Calculated properties

r2SCAN+rVV10 gives an I4/mmm In(101)/P63/mmc AgAlO2(10-10) stack (remark: this method failed a lab check: work of separation) a work of separation of 0.876 J/m^2.

r2SCAN+rVV10 gives a Fm-3m Al(111)/P63/mmc MoS2(0001) stack (remark: this method failed a lab check: work of separation) a work of separation of 0.478 J/m^2.

r2SCAN+rVV10 predicts that a P42/mnm RuO2(101)/P63/mmc Ru(0001) stack has a work of separation of 3.14 J/m^2, a shortest film–substrate distance of 1.93 Å and a ΔΦ (RuO2 relative to Ru) of 0.145 eV.

r2SCAN+rVV10 gives a Pmn21 Cu3AsS4(010)/P-3m1 Ge2Sb2Te5(0001) stack a work of separation of 0.309 J/m^2, a shortest film–substrate distance of 3.41 Å and an interfacial dipole of 0.277 eV.

r2SCAN+rVV10 predicts that a Fm-3m LiF(100)/Fm-3m SrF2(111) stack, lattice match 2 has a work of separation of 0.340 J/m^2, a shortest film–substrate distance of 1.92 Å and an interfacial dipole of -0.0974 eV.

r2SCAN+rVV10 predicts that Ta(110) on LaScO3(001) (orthorhombic perovskite structure) (remark: this method failed a lab check: a work of adhesion's change between two substrates) has a work of separation of 2.31 J/m^2, a work of adhesion (limited to the metal's work of cohesion) of 2.31 J/m^2 and a wetting angle of 101 deg.

r2SCAN+rVV10 gives a P63/mmc Mg(0001)/P-3m1 NiTe2(0001) stack a work of separation of 1.09 J/m^2, a shortest film–substrate distance of 2.81 Å and a ΔΦ (Mg relative to NiTe2) of -0.798 eV.

r2SCAN+rVV10 gives a Fm-3m SrF2(111)/R-3c Al2O3(0001) stack a work of separation of 1.08 J/m^2, a shortest film–substrate distance of 1.77 Å and an interfacial dipole of -0.307 eV.